Calculated properties

At the DFT (r2SCAN) level, a neutral germanium-on-niobium antisite defect in Ge2Nb in P3_212, trigonal (27-atom cell) (remark: doubtful: the average over energy may be far from the value at the Fermi level itself, and can even change the other way) shows a density of states within about 0.4 eV of the Fermi level of 0.350 states/eV per atom.
At the PBE+SOC level, Cr2Ta in Fd-3m, cubic (remark: doubtful) shows a density of states within about 0.4 eV of the Fermi level of 0.970 states/eV per atom.
According to DFT-PBE, Ge6Sb2Si10W9 in Cm, monoclinic (middle pair) has a density of states within about 0.4 eV of the Fermi level of 0.251 states/eV per atom and an interaction energy of the pair (negative for attraction) of -0.147 eV.
At the DFT-PBE level, a neutral germanium vacancy defect in Ge2Si4W3 in Fmm2, orthorhombic (27-atom cell) shows a density of states within about 0.4 eV of the Fermi level of 0.344 states/eV per atom.
At the DFT-PBE level, C3GeSi4 in P-43m, cubic (remark: doubtful) shows a density of states within about 0.4 eV of the Fermi level of 0.096 states/eV per atom.
According to DFT-PBEsol, a neutral tellurium vacancy defect (site 4 of 4) in PdPtSe2Te2 in P3m1, trigonal (36-atom cell) has a density of states within about 0.4 eV of the Fermi level of 0.367 states/eV per atom.
According to DFT-PBEsol, LaSn8Sr in Amm2, orthorhombic has a density of states within about 0.4 eV of the Fermi level of 0.500 states/eV per atom and an energy of mixing from SrSn4 and LaSn4 in the Cmcm structure of 0.240 meV/atom.
At the PBE+D3 level, the neutral nitrogen self-interstitial in AsIn3NSb in P3m1, trigonal (24-atom cell) shows a density of states within about 0.4 eV of the Fermi level of 0.255 states/eV per atom.
According to DFT-PBEsol, CuO2Zn in P3m1, trigonal has a density of states within about 0.4 eV of the Fermi level of 0.701 states/eV per atom.
At the DFT-PBE level, NZr in I4/mmm, tetragonal (under -3% of biaxial strain in the (001) plane) shows a density of states within about 0.4 eV of the Fermi level of 0.314 states/eV per atom.
At the PBE+D3(BJ) level, TiSSe in P3m1 shows a density of states within about 0.4 eV of the Fermi level of 0.272 states/eV per atom.
According to revTPSS, a neutral selenium-on-zirconium antisite defect in SeTeZr in P3m1, trigonal (27-atom cell) has a density of states within about 0.4 eV of the Fermi level of 0.222 states/eV per atom.
At the DFT (r2SCAN) level, Pd substituting for Ag (site 2 of 3) in MgAg5Cd4 in P4/mmm (20% Pd) shows a density of states within about 0.4 eV of the Fermi level of 0.277 states/eV per atom.
According to DFT-PBE, a neutral hafnium vacancy defect in CHfMo in P3m1, trigonal (27-atom cell) (remark: doubtful: the average over energy may be far from the value at the Fermi level itself, and can even change the other way) has a density of states within about 0.4 eV of the Fermi level of 0.621 states/eV per atom.
According to DFT-PBEsol, a selenium-on-nitrogen substitution in rocksalt NTi in Fm-3m, cubic (1 in 16) has a density of states within about 0.4 eV of the Fermi level of 0.415 states/eV per atom.
According to DFT-PBEsol, a neutral tantalum-on-hafnium antisite defect in C5Hf2Ta3 in Immm, orthorhombic (30-atom cell) has a density of states within about 0.4 eV of the Fermi level of 0.280 states/eV per atom.